Calculated properties

* rhombohedral ordered In<sub>0.2</sub>Ga<sub>0.8</sub>Sb (R3m, No. 160), at 4.5 GPa: DFT-r2SCAN theoretical band gap 0.46 eV